SnGeSi₇C₃ (Cm, monoclinic); vdW-DF2 (remark: doubtful: it includes the strain energy of another functional's geometry); energy of mixing from Ge2Si7C3 and Sn2Si7C3 in the Cm structure 52.51 meV/atom